DFT results

TiAl [P4/mmm], L1₀ structure, [100] tensile loading, all other stress components relaxed by DFT-r2SCAN (remark: run without spin, though a magnetic state lies lower at the highest stress; past the first instability in r2SCAN) -> minimum Ti–Ti distance at maximum stress among atoms that are neighbors in the unstrained crystal 3.09 angstrom, largest separation of initially neighboring titanium atoms at the highest stress reached 3.09 angstrom, minimum Al–Al distance at maximum stress among atoms that are neighbors in the unstrained crystal 3.09 angstrom, largest separation of initially neighboring aluminum atoms at the highest stress reached 3.09 angstrom, d_min(Ti–Al) at peak stress (neighbor pairs of the unstrained lattice) 2.71 angstrom, length of the longest original Ti–Al bond at the stress maximum 2.95 angstrom